Calculations on the (010) surface plane of Nb2 O8 Ta1 V1 [#44] (6.8 Å film) with DFT-r2SCAN (remark: not the ground state) yield a net magnetic moment μ of 0.17 μB/atom. Calculations on the Gd_Nb defect in B-diniobium pentoxide [#15] (1 in 8) with PBEsol+SOC yield a net spin magnetization integrated over the cell of 4.957 μB, a highest spin magnetic moment among all atomic sites of 6.658 μB and a largest orbital moment magnitude on any atom of 0.028 μB. With DFT-PBEsol, we obtain for Li2CuSbS4 [Pc] a mean interatomic distance between copper and its 4 nearest neighbouring atoms of 2.267 Å and a mean interatomic distance between lithium and its 4 nearest neighbouring atoms of 2.430 Å. Calculations on ordered Hf0.5Zr0.5STe [#8] with rVV10 yield a volume per atom of 27.5 Å^3/atom. With DFT-PBEsol, we obtain for F1 H2 La1 [#186] a volume per atom of 12.1 Å^3/atom. Calculations on the Pd_Sn defect in Ruddlesden-Popper dibarium stannate (1 in 5) with r2SCAN+D3(BJ) yield an energy of substitution of 4.34 eV. Calculations on Fe1 Rh2 Ti1 [#12] with PET-OMat-S (machine-learned potential) yield a shear modulus (VRH average) of 83.71 GPa, an isotropic Young's modulus in the Voigt–Reuss–Hill (VRH) scheme of 214.8 GPa, an elastic stiffness coefficient c11 of 226.5 GPa, an elastic stiffness coefficient c12 of 106.6 GPa, an elastic stiffness coefficient c13 of 138.2 GPa and an elastic stiffness coefficient c33 of 288.9 GPa. Calculations on the (11-20) surface of MgCo4Ga3 [R-3m] (10.1 Å film) with PET-OMat-S (machine-learned potential) yield a γ_surf of 1.53 J/m2. Calculations on the (010) surface of SrHOI [Pnma] (4.2 Å film) with MACE-MPA-0 (machine-learned potential) yield a γ_surf of 0.27 J/m2. Calculations on the (110) surface plane of Al4 Ga1 Pt1 [#141] (6.3 Å film) with DFT-PBEsol yield a γ_surf of 1.33 J/m2. With DFT-HSE06, we obtain for the (100) surface plane of Al1 Ni5 Pt6 [#12] (12.9 Å film) a net magnetic moment μ of 0.63 μB/atom. Calculations on the (110) surface plane of Nb1 Ru1 Ta2 [#225] (13.5 Å film) with DFT-PBEsol yield a γ_surf of 2.80 J/m2. With r2SCAN+rVV10, we obtain for the (010) surface plane of Ag2 Cr1 F8 Ga1 [#65] (11.4 Å film) a net magnetic moment μ of 0.25 μB/atom. Calculations on TiTa [Cmmm] with DFT-r2SCAN yield a volume per atom of 17.6 Å^3/atom. Calculations on Au1 Br3 I2 K2 [#1] with DFT-HSE06 yield an energy of mixing ΔE_mix (reference states: K2AuI5 and K2AuBr5, both in space group C2/m) of -0.240 meV/atom. With DFT-r2SCAN, we obtain for Ag2 Al1 Pd2 [#139] an electronic DOS in a window of about ±0.2 eV centered on the Fermi energy of 0.250 states/eV per atom. Calculations on the v_As^0 defect (next to 3 Ga and 1 In) in ordered In0.25Ga0.75As0.75Sb0.25 [#6] (32-atom cell) with DFT-r2SCAN yield an avg. 1NN radial relaxation around the defect (+ outward, − inward) of -0.176 Å and a maximum displacement of a host atom from its unrelaxed position of 1.017 Å. Calculations on the Zn_Al defect (next to 8 Al and 4 Nb) in Al5 Nb1 Ti2 [#139] (1 in 25) with PET-OMat-S (machine-learned potential) yield an energy of substitution of 0.02 eV. With HLE16, we obtain for Mg4CdTe5 [R3m] a hole effective mass mh* harmonically averaged over directions of 0.615 m_e. With DFT-r2SCAN, we obtain for a neutral Ca vacancy in CaPt3P [C2/m] (30-atom cell, from the pure elements) an energy of formation of 3.99 eV. Calculations on Ca1 F4 Mg1 [#123] with rSCAN (remark: doubtful: it includes the strain energy of another functional's geometry) yield an energy of mixing ΔE_mix (reference states: CaF2 and MgF2, both in space group Fm-3m) of 47.23 meV/atom. Calculations on the Se_i^0 defect in Ni2 Se3 [#167] (30-atom cell, Ni-rich) with optB86b-vdW (remark: doubtful: it includes the strain energy of another functional's geometry) yield an energy of formation of 2.55 eV. Calculations on the (110) surface plane of Co1 Cr2 Se4 [#12] (3.4 Å film) with r2SCAN+rVV10 yield an electronic DOS in a window of about ±0.2 eV centered on the Fermi energy of 0.284 states/eV per atom, a spin polarization near EF of 99.99 % and a highest spin magnetic moment among all atomic sites of 3.055 μB. With DFT-r2SCAN, we obtain for the (001) surface plane of Br3 Cd1 Tl1 [#62] (7.6 Å film) an electron affinity of 2.89 eV. With DFT-PBEsol, we obtain for the (010) surface of RuRh2Pt6 [C2/m] (5.8 Å film) a workfunction of 5.54 eV. With rMS-RPBEl, we obtain for the (311) surface plane of Cr1 Ir3 [#221] (6.8 Å film) (remark: doubtful: it includes the strain energy of another functional's geometry) a γ_surf of 3.31 J/m2. Calculations on 2H-MoSe2 [P63/mmc] with HSE06+D3(BJ) yield a calculated maximum gap around the Fermi energy of 1.125 eV and a calculated energy gap between occupied and unoccupied states of 1.125 eV. Measurements on it find a band gap of 1.1 eV (2H, bulk, indirect). Calculations on the (111) surface plane of Rh3 Sc1 [#221] (6.7 Å film) with DFT-r2SCAN yield a γ_surf of 2.05 J/m2. With DFT-r2SCAN, we obtain for the (001) surface plane of Hf1 In2 O5 [#63] (5.4 Å film) a VBM depth below vacuum of 5.61 eV. With DFT-r2SCAN, we obtain for the Sb_Si defect in Lu1 Pd2 Si1 [#62] (1 in 8) an electronic DOS in a window of about ±0.4 eV centered on the Fermi energy of 0.361 states/eV per atom. With DFT-r2SCAN, we obtain for the (100) surface of HgTlCl [P4/nmm] (8.7 Å film) a VBM depth below vacuum of 5.39 eV. Calculations on the v_Ge^0 defect (site 2 of 2) in Ge2 O8 Ta1 Y1 [#119] (36-atom cell) with SCAN yield a net spin magnetization integrated over the cell of 4 μB and a highest spin magnetic moment among all atomic sites of 0.695 μB.